## AsI3 (P-1)
r2SCAN+D4 results
density: 4.80 g cm⁻³
experiment: AsI3 (hexagonal, R-3): density 4.73 g/cm³ (298 K)

## NiO2 (Pnnm), ISPIN = 1
r2SCAN+U results
density: 5.88 g cm⁻³
density of states at the Fermi level: 0.107 per eV per atom

## Hf2LuRbO6 (Ima2)
r2SCAN+rVV10 results
density: 9.06 g cm⁻³
cohesive energy per atom: 7.11 eV/atom

## Li4SiSe4 (I-42m)
r2SCAN results
density: 3.03 g cm⁻³
E_hull (compound itself excluded from the hull): 61 meV per atom
cohesive energy per atom: 3.46 eV/atom